DFT results

initially bare a-InGaZnO4 with 1.7 HCl adsorbed per nm², surface unit cell of 1.16 nm²; r²SCAN+rVV10 (remark: a rebuilt layer, which a real surface needn't reach; one patch of a glass that a learned potential made); mean Bader charge of added H bonded to 1 O 0.60 e; mean H-O bond length for added H bonded to 1 O 0.972 Å
bare Ru(0001) versus amorphous HfO2 with 6.7 OH per nm², initial uptake of HfCl4 after the inhibitor diethyl disulfide (100 Pa; a full layer wherever it stays), precursor at 10 Pa; transition-state theory on rev-vdW-DF2//r²SCAN+rVV10 (no better than guessing on published processes) (remark: this method missed its lab check on sticking probabilities; first steps on ideal surfaces, not a film's selectivity; one patch of a glass that a learned potential made; the limits are for a further step that takes 1 s or no time; this approach missed its lab check on selectivity; uptake on HfO2 may be too high; uptake on Ru(0001) is rough); lower limit of log10 r_uptake(Ru(0001)) − log10 r_uptake(HfO2) at 250 °C -9.7; lower limit of log10 r_uptake(Ru(0001)) − log10 r_uptake(HfO2) at 350 °C -10.8; upper limit of the log10 uptake-rate ratio Ru(0001)/HfO2 at 250 °C -8.1; upper limit of the log10 uptake-rate ratio Ru(0001)/HfO2 at 350 °C -7.5
gaseous Sb(vinyl), name: vinylantimony; B2GP-PLYP-D3(BJ)//ωB97X-D3(BJ) (remark: not checked against measurements); vertical IP 7.77 eV; IP_ad 7.75 eV; electron affinity at the fixed neutral geometry 1.07 eV; EA_adiab 1.14 eV; vertical detachment energy of the anion 1.14 eV
Pca2_1 HfO2 (011) slab in vacuum (8 cation layers), polar axis: c, cell: 1x2 (74 Å²), adsorbates: OH⁻ (positive face) and H⁺ (negative face), pairs per cell: 1; one-shot HSE06 on r²SCAN+rVV10 orbitals and geometries (remark: not checked against measurements); E(parent bulk) − E(monoclinic P21/c bulk) 71.9 meV per cation
the reaction CH3CH(CH2)OH* → CH3C(CH2)OH* + H* on Cu(111); r²SCAN+rVV10//rev-vdW-DF2 (remark: not checked against measurements); reaction energy with each species adsorbed separately -0.12 eV
RhCl(PF3)2* → RhCl(PF3)* + PF3* on NH-precovered Rh(111) (3.8 NH/nm²), 1.57 nm² surface supercell; rev-vdW-DF2; Rh-P bond length in the transition state (breaking bond) 2.67 Å; magnitude of the imaginary frequency at the transition state in the rigid-slab approximation 69 cm⁻¹; Q_ads^TS (Bader, net) -0.50 e; ZPE difference between transition state and initial state -0.02 eV
the reaction Ti(C6H6)(NH2)* → Ti(NH2)* + C6H6* on N/Ti-terminated TiN(100); r²SCAN+rVV10//rev-vdW-DF2 (remark: this method puts whole depositions too far uphill); reaction energy with each species adsorbed separately 1.72 eV
aqueous conversion of [Zn(C3H3NS)(H2O)5]²⁺ (octahedral, singlet, ligand bound by 1 ring N) to [Zn(C3H3NS)(H2O)4]²⁺ (trigonal bipyramidal, singlet, ligand bound by 1 ring N), balanced by liquid water; ligand, in any protonation state: thiazole; r²SCAN-D4/SMD//B3LYP-D4 with no outer waters (remark: not checked against measurements); standard Gibbs free energy change at 25 °C 13.8 kJ/mol
In2O3 with an amorphous structure, O atom (bonded to 4 In at 2.09 to 2.52 Å), pristine structure from quench run 1; HSE06 on r²SCAN geometries (remark: such values missed their lab check; a learned potential made the glass); oxygen-17 quadrupolar coupling C_Q 2.53 MHz
gas-phase dissociative electron attachment e⁻ + SnMe3(NH2) → SnMe3 + NH2⁻; ωB97M-V//ωB97X-D3(BJ) (remark: not checked against measurements); thermochemical onset at 0 K 2.64 eV
ZrO2 (space group Pca21), Cr on Zr's site; DD-RSH-CAM (remark: this method missed its lab check); highest stable charge q 1 e
monoclinic (P21/c) HfO2 with La on 12.5% of the cation sites, Ge on 6.25% of the cation sites and compensating vacancies on 3.12% of the O sites, stress-free, one quasi-random Hf26La4Ge2O62 cell; r²SCAN (remark: the monoclinic phase is strongly distorted); tr(ε^S)/3 (static, relative) 20.0; smallest principal component of the clamped static dielectric tensor 16.5; middle eigenvalue of the static dielectric tensor at fixed strain 20.9; greatest principal value of the static relative permittivity tensor at zero strain change 22.6
adsorbate-free Ru(0001) surface, ordered monolayer of the carboxylic acid C7H6O2 (R-COOH → RCOO* + ½ H2, R = phenyl); rev-vdW-DF2 (remark: this kind of calculation missed its lab check); surface coverage that minimizes the energy per molecule (out of 3.17, 3.97 and 4.54) 3.97 molecules/nm²
diamond cubic elemental silicon (space group Fd-3m), silicon vacancies, q = +2, no scattering by free electrons or holes; HSE06 (partly with r²SCAN force constants) + T-matrix and Boltzmann transport (remark: the same calculation in r2SCAN missed its lab check on dopants that give free carriers; the change in the bonds probably reaches beyond the atoms calculated; from a small supercell, whose images affect the defect strongly; a lower structure may have been missed; this charge state may not be the stable one; rough, as an atom is too loosely held to be harmonic); lattice contribution to the thermal conductivity at 300 K with 1 × 10¹⁷ defects per cm³ 171 W/m·K; κ_lat(300 K) at a defect concentration of 1×10¹⁸ cm⁻³ 156 W/m·K; κ_lat(300 K) at a defect concentration of 1×10¹⁹ cm⁻³ 113 W/m·K; lattice thermal conductivity κ_L (300 K, 1e20 defects/cm³) 48.6 W/m·K
single gas-phase pair of neutral Ne and Ga atoms, state: lowest found, energy reference: free atoms; scalar-relativistic r²SCAN (remark: not checked against measurements); interatomic potential energy U(r) at r = 0.45 Å 842.1 eV; interatomic potential energy U(r) at r = 0.5 Å 617.9 eV; interatomic potential energy U(r) at r = 0.6 Å 354.5 eV; interatomic potential energy U(r) at r = 0.7 Å 217.4 eV; interatomic potential energy U(r) at r = 0.8 Å 134.3 eV; interatomic potential energy U(r) at r = 0.9 Å 80.88 eV
bare W(110) slab, surface W atom (bonded to 10 W, and to S of the adsorbate; level with the adsorbate-free surface's top heavy atom; one of 2 alike) beside reacted BuSH (split into C4H9S (on W) and H (on W)), surface coverage 0.88 nm⁻²; r²SCAN ΔSCF on r²SCAN+rVV10 geometries (remark: its lab check passed, but had no case like this; other products may be lower); binding energy E_b of the tungsten 4f7/2 level with respect to the Fermi energy after calibration to one experimental line 31.19 eV; ΔBE(W 4f7/2) vs. the substrate peak -0.20 eV; initial-state contribution to the W 4f7/2 core-level shift relative to the substrate peak -0.04 eV; W 4f7/2 final-state shift vs. the substrate line -0.16 eV